DFT results

We ran r2SCAN+U on CoAl3O6 (space group R-3, #148) and found that its bulk modulus is 259 GPa.